Computed values

| formula | space group | theory | average volume per atom [Å^3/atom] |
|---|---|---|---|
| SnZrI6 | R-3 | DFT (r2SCAN) | 41.1 |